Calculated properties

| formula | case | method | remark | result |
|---|---|---|---|---|
| the reaction MoCl4* → MoCl3* + Cl* on Mo(110) precovered with 10.7 O per nm² | 1.12 nm² cell | r2SCAN+rVV10//rev-vdW-DF2 | the same calculation in rev-vdW-DF2 missed its lab check on clean surfaces' barriers; it may split as it lands; a ligand has nearly left the adsorbed molecule; the layer has a lower arrangement that the search missed | activation barrier from the adsorbed reactant 0.04 eV |
| the reaction CH3C(CH2)CH3* → CH3C(CH2)CH2* + H* on Ru(10-11) | - | r2SCAN+rVV10//rev-vdW-DF2 | the same calculation in rev-vdW-DF2 missed its lab check | activation barrier from the adsorbed reactant 0.19 eV; energy of the transition state relative to the gas-phase reactant -1.69 eV |